Task: estimate the DFT (PBEsol) result for Ga2Se3 (monolayer, structure type α-In2Se3) (at +1% biaxial strain, relaxed from a polar start, fourfold metal below and sixfold above) (remark: not checked against measurements).
Answer: valence band maximum relative to the vacuum above -6.094 eV and conduction band minimum relative to the vacuum above -5.148 eV